ordered Sn$_{0.125}$Si$_{0.875}$ (P3m1, #156) by GGA-PBEsol -> lattice parameter a 3.914 Å, c-axis length 13.00 Å
TiTaO4 (I-4m2), (100) surface, 3.9 Å film by MACE-MPA-0 (machine-learned potential) -> surface energy γ 0.74 J/m²